Calculated properties

r2SCAN gives Sr2AgMg (P4/mmm) a density of states within about 0.2 eV of the Fermi level of 0.854 states/eV per atom, a Drude plasma energy (mean over directions) of 4.597 eV, a Drude plasma energy (in the basal plane) of 4.719 eV, a resistivity times mean free path, ρλ (mean over directions) of 14.89 10⁻¹⁶ Ω m², a resistivity times mean free path, ρλ (in the basal plane) of 14.27 10⁻¹⁶ Ω m² and a resistivity times mean free path, ρλ (along c) of 16.31 10⁻¹⁶ Ω m². HSE06 gives W2TiSiC4 (P3m1, No. 156) (+2% biaxial strain in the (0001) plane, other dimensions held) a density of states within about 0.2 eV of the Fermi level of 0.372 states/eV per atom, an energy relative to the unstrained cell of 14.86 meV/atom and a mean in-plane stress, positive in tension of 9.371 GPa. HSE06 gives BaRhIrSi2 (I-4m2, No. 119) a density of states within about 0.2 eV of the Fermi level of 0.184 states/eV per atom. PBEsol gives In5N2PAs2 (R3m, No. 160) a density of states within about 0.2 eV of the Fermi level of 0.121 states/eV per atom. HSE06 predicts that AlZn3 (R-3m) (+3% biaxial strain in the (0001) plane) has a density of states within about 0.2 eV of the Fermi level of 0.253 states/eV per atom. HISS+SOC gives WZrC2 (R-3m, No. 166) a density of states within about 0.2 eV of the Fermi level of 0.214 states/eV per atom and a mean Fermi velocity of 7.548 10⁵ m/s. LDA gives Co2ZrGe2 (I4/mmm, No. 139) (+1.6% biaxial strain in the (110) plane) a density of states within about 0.2 eV of the Fermi level of 0.608 states/eV per atom, an energy relative to the unstrained cell of 7.963 meV/atom and a mean in-plane stress, positive in tension of 5.647 GPa. LDA gives TaNb2W2Mo (Cmmm) a density of states within about 0.2 eV of the Fermi level of 0.615 states/eV per atom. MS1 gives A15 Nb3Rh (+2% biaxial strain in the (111) plane, other dimensions held) a density of states within about 0.2 eV of the Fermi level of 0.670 states/eV per atom, an energy relative to the unstrained cell of 17.81 meV/atom and a mean in-plane stress, positive in tension of 8.667 GPa. AM05 gives Sc3TiAu4 (P4/mmm) (on the lattice of Sc3TiIr4) a density of states within about 0.2 eV of the Fermi level of 0.907 states/eV per atom. optB88-vdW gives In3Ga2N4As (R3m) (+0.75% uniaxial strain along [0001]) a density of states within about 0.2 eV of the Fermi level of 0.045 states/eV per atom. SCAN predicts that Ba2GaAl (R3m, No. 160) (remark: doubtful) has a density of states within about 0.2 eV of the Fermi level of 0.490 states/eV per atom and a mean Fermi velocity of 2.587 10⁵ m/s. HISS predicts that Hf4PtPd (P4/mmm, No. 123) has a density of states within about 0.2 eV of the Fermi level of 0.444 states/eV per atom. r2SCAN predicts that Rb2CrBr4 (I4/mmm) has a density of states within about 0.2 eV of the Fermi level of 0.116 states/eV per atom, a spin polarisation near the Fermi level of 100 % and a largest spin moment on one atom of 3.763 μB. AM05 predicts that Ti3S3Se2Te (R3, No. 146) (+1.2% uniaxial strain along [0001]) has a density of states within about 0.2 eV of the Fermi level of 0.341 states/eV per atom. PBEsol gives SrAg5Cd (I-4m2, No. 119) a density of states within about 0.2 eV of the Fermi level of 0.412 states/eV per atom, a shear modulus (Hill average) of 23.73 GPa, a Young's modulus (Hill average) of 64.63 GPa, an elastic constant C11 of 106.0 GPa, an elastic constant C12 of 75.10 GPa and an elastic constant C13 of 49.98 GPa. r2SCAN gives HfZr2N (C2) (-1% uniaxial strain along [100]) a density of states within about 0.2 eV of the Fermi level of 0.442 states/eV per atom, an energy relative to the unstrained cell of 0.980 meV/atom and a uniaxial stress, positive in tension of -1.758 GPa. PBEsol gives HfNbAsP (P63mc) a density of states within about 0.2 eV of the Fermi level of 0.418 states/eV per atom, a shear modulus (Hill average) of 88.27 GPa, a Young's modulus (Hill average) of 223.4 GPa, an elastic constant C11 of 236.9 GPa, an elastic constant C12 of 106.0 GPa and an elastic constant C13 of 123.1 GPa. r²SCAN+rVV10 predicts that In2ZrTi (P4mm) has a density of states within about 0.2 eV of the Fermi level of 0.822 states/eV per atom and a mean Fermi velocity of 3.190 10⁵ m/s. PBEsol gives monteponite (cadmium oxide) (+1.2% biaxial strain in the (001) plane) a density of states within about 0.2 eV of the Fermi level of 0.207 states/eV per atom, a mean Fermi velocity of 2.275 10⁵ m/s, an energy relative to the unstrained cell of 2.248 meV/atom and a mean in-plane stress, positive in tension of 2.361 GPa. LDA gives CaAuSb (P6_3mc, No. 186) a density of states within about 0.2 eV of the Fermi level of 0.063 states/eV per atom. PBEsol+U gives Ti6O (Cmmm, No. 65) a density of states within about 0.2 eV of the Fermi level of 0.741 states/eV per atom. AM05 gives chromium diarsenide (C2/m, No. 12) a density of states within about 0.2 eV of the Fermi level of 0.441 states/eV per atom. HSE06 predicts that Ag3Pd (I4/mmm, No. 139) has a density of states within about 0.2 eV of the Fermi level of 0.226 states/eV per atom and a mean Fermi velocity of 13.04 10⁵ m/s.